Calculated properties

* SnAs (tin arsenide) (I4mm, #107): r2SCAN+rVV10 hyperbolic spectral bandwidth Δ(ħω) 0.71 eV, average interband ε₂ between 800 and 2500 nm 1.7
* Ca4RuGa (C2/c, #15): r²SCAN hyperbolic spectral bandwidth Δ(ħω) 0.00 eV, average interband ε₂ between 800 and 2500 nm 32